Computed values

Formula & Symmetry & System & Method & Remark & Result \\
\hline
MgBi$_{2}$ & Cmce & treated as non-magnetic & DFT (r2SCAN) & - & theoretical E$_{gap}$ 0.00 eV \\
LaSmThAl6 & P6mm & - & DFT (PBEsol) & - & mean atomic volume 22.4 Å³ per atom \\
AcMgSi(0 0 1) surface & I4/mmm & - & DFT (r2SCAN) & - & work function 2.49 eV \\
DyCoSi & Pnma & - & DFT (r2SCAN) & 4f moments left out & net magnetization 0.00 Bohr magnetons per atom \\
rock-salt scandium monoselenide(1 0 0) surface & Fm-3m & - & r²SCAN+rVV10 & - & work function 3.16 eV \\
LaZrAs & I4/mmm & - & DFT (r2SCAN) & - & mean atomic volume 24.9 Å³ per atom \\
Au overlayer on Ag/Pd(111) & - & - & VASP (RPBE) & - & d-band center relative to the Fermi level -3.45 eV; minimum energy change for swapping with a second-layer atom 0.10 eV; upward shift of OH from the scaling line 0.07 eV; overpotential for ORR 0.952 V \\
NaCaVO$_{4}$ & Cmcm & - & DFT (r2SCAN) & - & net magnetization 0.00 Bohr magnetons per atom \\
Tb$_{2}$Pd$_{2}$Pb & P4/mbm & - & DFT (r2SCAN) & - & density ρ 10.91 g/cm^3; formation energy ΔE$_{cp}$ relative to the most competing phases -43 meV per atom; electronic DOS g(E$_{F}$) 0.53 per eV per atom \\
Si2O(PO4)2 & R-3m & - & DFT (r2SCAN) & - & r2SCAN electronic dielectric constant 2.26 \\
GaAs:Mg ([Mg] = 10^20.4 cm⁻³, growth temperature 700 °C, anion share 0.5) & - & - & VASP (PBEsol with hybrid band edges) & - & log10 of the free hole concentration p in cm⁻³ 18.75; acceptor depth 0.0203 eV; dopant chemical potential relative to saturation 0.402 eV \\
PbCdF$_{4}$ & P4/mmm & - & DFT (r2SCAN) & - & theoretical smallest direct band-gap energy E$_{g}$,dir 4.23 eV \\
BaPdGe3 & I4mm & (001) surface & r²SCAN+rVV10 & - & surface formation energy 1.09 J/m² \\
NaTbCl$_{4}$ & P-1 & - & r²SCAN+rVV10 & - & density ρ 3.66 g/cm^3; formation energy ΔE$_{cp}$ relative to the most competing phases 3 meV per atom \\
CaSc$_{3}$CO$_{3}$ & P4/mmm & - & DFT (r2SCAN) & - & net magnetization 0.00 Bohr magnetons per atom \\
Pt$_{2}$TiAl & Fm-3m & - & DFT (PBE) & - & density ρ 12.45 g/cm^3; formation energy ΔE$_{cp}$ relative to the most competing phases 60 meV per atom; cohesive energy E$_{c}$ 5.87 eV/atom; electronic DOS g(E$_{F}$) 0.82 per eV per atom \\